{"compound": "a-InGaZnO4 (cooling rate 270 K/ps)", "system": "O atom (bonded to 1 Ga and 2 Zn; 2.50 Å from the defect) at interstitial H (charge +1; as a hydroxyl; nearest metals Zn at 2.6 Å, In at 2.6 Å, In at 2.7 Å, Ga at 3.4 Å and Ga at 3.4 Å)", "method": "r2SCAN", "remark": "such values missed their lab check; a learned potential made the glass", "¹⁷O QCC (C_Q) [MHz]": 5.13, "EFG tensor asymmetry": 0.41}